Compound	Space group	Functional	Result
Ti3CoPd2Ge3	Amm2	PET-OMat-S (machine-learned potential)	shear modulus (Hill average) 62.80 GPa; Young's modulus (Hill average) 165.3 GPa; Poisson's ratio (Hill average) 0.316; longitudinal speed of sound in a polycrystal 5.506 km/s; transverse speed of sound in a polycrystal 2.856 km/s; elastic Debye temperature 384.4 K
Hf3TiC2Se2	P-3m1	SevenNet-l3i5 (machine-learned potential)	shear modulus (Hill average) 80.61 GPa; Young's modulus (Hill average) 207.6 GPa; elastic constant C11 269.1 GPa; elastic constant C12 104.0 GPa; elastic constant C13 113.4 GPa; elastic constant C33 268.5 GPa
Cu₂InMnSe₄	I4̄2m	MACE-MPA-0 (machine-learned potential)	shear modulus (Hill average) 15.57 GPa; Young's modulus (Hill average) 42.62 GPa; elastic constant C11 63.79 GPa; elastic constant C12 48.79 GPa; elastic constant C13 47.47 GPa; elastic constant C33 70.84 GPa
Cd5CuO6	P31m	SevenNet-l3i5 (machine-learned potential)	shear modulus (Hill average) 16.11 GPa; Young's modulus (Hill average) 45.77 GPa; elastic constant C11 124.5 GPa; elastic constant C12 94.92 GPa; elastic constant C13 82.24 GPa; elastic constant C33 107.3 GPa
AgScTe₂	I4̄2d	r2SCAN meta-GGA	shear modulus (Hill average) 7.40 GPa; Young's modulus (Hill average) 20.94 GPa; elastic constant C11 47.64 GPa; elastic constant C12 36.81 GPa; elastic constant C13 38.67 GPa
TiCoNiZn	F4̄3m	PET-OMat-S (machine-learned potential)	shear modulus (Hill average) 47.46 GPa; Young's modulus (Hill average) 129.6 GPa; elastic constant C11 180.1 GPa; elastic constant C12 149.6 GPa; elastic constant C44 96.64 GPa; Poisson's ratio (Hill average) 0.365
Ga₂AlAs₂Sb	P3m1	r2SCAN meta-GGA	shear modulus (Hill average) 38.40 GPa; Young's modulus (Hill average) 96.00 GPa; elastic constant C11 118.0 GPa; elastic constant C12 42.57 GPa; elastic constant C13 27.92 GPa; elastic constant C33 143.8 GPa
PbHg₂SeTe₂	I4/mmm	MACE-MPA-0 (machine-learned potential)	shear modulus (Hill average) 10.91 GPa; Young's modulus (Hill average) 29.29 GPa; elastic constant C11 63.83 GPa; elastic constant C12 39.03 GPa; elastic constant C13 21.45 GPa; elastic constant C33 27.54 GPa
LiFe₃C	Pm3̄m	SevenNet-l3i5 (machine-learned potential)	shear modulus (Hill average) 18.13 GPa; Young's modulus (Hill average) 52.18 GPa; elastic constant C11 159.1 GPa; elastic constant C12 134.1 GPa; elastic constant C44 23.30 GPa; Poisson's ratio (Hill average) 0.439
Sr₄CaCu	P4/mmm	r2SCAN meta-GGA	shear modulus (Hill average) 7.65 GPa; Young's modulus (Hill average) 19.86 GPa; elastic constant C11 36.69 GPa; elastic constant C12 1.01 GPa; elastic constant C13 11.63 GPa; elastic constant C33 25.94 GPa
PbTiAs₂O₈	P3̄	MACE-MPA-0 (machine-learned potential)	shear modulus (Hill average) 15.02 GPa; Young's modulus (Hill average) 40.48 GPa; elastic constant C11 62.82 GPa; elastic constant C12 26.96 GPa; elastic constant C13 37.67 GPa; elastic constant C33 72.52 GPa
ordered HfGa₀.₅Al₁.₅	R3̄m	BEEF-vdW	shear modulus (Hill average) 92.29 GPa; Young's modulus (Hill average) 220.8 GPa; elastic constant C11 243.1 GPa; elastic constant C12 59.03 GPa; elastic constant C13 61.88 GPa; elastic constant C33 239.6 GPa
MoW3S7Te	P3m1	r2SCAN+D3(BJ)	shear modulus (Hill average) 42.77 GPa; Young's modulus (Hill average) 103.5 GPa; elastic constant C11 237.3 GPa; elastic constant C12 53.19 GPa; elastic constant C13 10.21 GPa
GaAl₂Bi₃	P3m1	optPBE-vdW	shear modulus (Hill average) 20.44 GPa; Young's modulus (Hill average) 51.73 GPa; elastic constant C11 68.23 GPa; elastic constant C12 25.62 GPa; elastic constant C13 15.83 GPa; elastic constant C33 79.44 GPa
Ag₂CuAl₅	Cmmm	EAM (force field)	shear modulus (Hill average) 33.26 GPa; Young's modulus (Hill average) 90.10 GPa; Poisson's ratio (Hill average) 0.354; longitudinal speed of sound in a polycrystal 5.268 km/s; transverse speed of sound in a polycrystal 2.501 km/s; elastic Debye temperature 331.3 K
Fe₃Mn₂PdNi₆	Pmm2	MACE-MPA-0 (machine-learned potential)	shear modulus (Hill average) 90.90 GPa; Young's modulus (Hill average) 228.6 GPa; Poisson's ratio (Hill average) 0.258; longitudinal speed of sound in a polycrystal 5.678 km/s; transverse speed of sound in a polycrystal 3.245 km/s; elastic Debye temperature 471.6 K